Calculated properties

MoCl2 (Cmce) by r2SCAN+U+rVV10 → electron mass within layers 20 m_e, electron density of states mass 26 m_e, effective density of conduction states at 300 K 3.3e+21 per cm³, distance to the next conduction band 0.00 eV, hole mass 7.9 m_e, hole mass within layers 10 m_e
C6H5AgN2O2S (P21/c) by r2SCAN+rVV10 → electron mass within layers 8.7 m_e, electron density of states mass 12 m_e, effective density of conduction states at 300 K 1.1e+21 per cm³, distance to the next conduction band 0.00 eV, hole mass 4.7 m_e, hole mass within layers 3.9 m_e